First-principles data

crystal	symmetry	case	method	result
Mo₄SSe₃Te₄	P3m1	+1.6% biaxial strain in the (0001) plane	PBE+D3(BJ)	ΔE vs. the undeformed cell 5.897 meV per atom; ⟨σ∥⟩ (tension positive) 2.888 GPa
In₃GaP₂As₂	Cm	-1% uniaxial strain along [010]	PBEsol	ΔE vs. the undeformed cell 0.725 meV per atom; applied uniaxial stress (σ > 0 for tension) -0.892 GPa
perovskite Ti₃AlN	-	+3% uniaxial strain along [110]	SevenNet-l3i5 (machine-learned potential)	ΔE vs. the undeformed cell 6.434 meV per atom; applied uniaxial stress (σ > 0 for tension) 4.786 GPa
InGaN2	P3m1	-0.75% biaxial strain in the (0001) plane	r²SCAN	ΔE vs. the undeformed cell 1.613 meV per atom; ⟨σ∥⟩ (tension positive) -2.386 GPa
polar orthorhombic ZrO₂	-	+2.4% uniaxial strain along [001]	rigid-ion Morse (force field)	ΔE vs. the undeformed cell 8.664 meV per atom; applied uniaxial stress (σ > 0 for tension) 10.17 GPa
1T-SnS₂	-	-0.8% biaxial strain in the (0001) plane	PET-OMat-S+D3(BJ) (machine-learned potential)	ΔE vs. the undeformed cell 1.508 meV per atom; ⟨σ∥⟩ (tension positive) -1.374 GPa
Na₄SSe	P4/mmm	-2% biaxial strain in the (001) plane	LDA	ΔE vs. the undeformed cell 3.439 meV per atom; ⟨σ∥⟩ (tension positive) -1.271 GPa
TaNbCN	P6̄m2	+2% biaxial strain in the (0001) plane	PET-MAD-S 1.6 (machine-learned potential)	ΔE vs. the undeformed cell 14.92 meV per atom; ⟨σ∥⟩ (tension positive) 10.54 GPa